Calculations on a two-dimensional structure of CdCl₂ (P4̄m2, #115) (thickness of 3 layers) with PBE+D3(BJ) yield a directionally averaged hole effective mass (harmonic mean) of 1.292 mₑ.
With DFT (PBEsol), we obtain for AlGaHfMoO₈ (Cm, #8) (remark: doubtful) a directionally averaged hole effective mass (harmonic mean) of 6.130 mₑ.
With mBJ, we obtain for Sn4Se5S3 (Cm) (remark: doubtful) a directionally averaged hole effective mass (harmonic mean) of 0.877 mₑ.
With DFT (r2SCAN), we obtain for HfWO₅ (Pm, #6) a directionally averaged hole effective mass (harmonic mean) of 2.197 mₑ.
With DFT (PBEsol), we obtain for MgCd₄HgSe₄S₂ (Cm, #8) a directionally averaged hole effective mass (harmonic mean) of 0.214 mₑ and a MgCd₄HgSe₆–MgCd₄HgS₆ mixing energy (Cm endmembers as reference) of 12.06 meV atom⁻¹.
With DFT (PBEsol), we obtain for Mg₂SnSiN₄ (Pc, #7) a directionally averaged hole effective mass (harmonic mean) of 1.146 mₑ.
With DFT (PBEsol), we obtain for AgP₂BiSe₆ (P2₁, #4) a directionally averaged hole effective mass (harmonic mean) of 2.349 mₑ.
With DFT (LDA), we obtain for GaB₃P₄ (P4̄3m, #215) a directionally averaged hole effective mass (harmonic mean) of 0.247 mₑ.